According to PBEsol (partly with r2SCAN force constants) + T-matrix, substitutional Na on the Si site in beta-Si3N4 (charge state -3) (remark: not checked against measurements; the defect's scattering is probably a little low; a charged defect's resonance can depend on the cell's size; this method makes the pure crystal's conductivity far too high) has a lowest phonon scattering resonance frequency (sharp or broad) from phase-shift analysis of 3.5 THz.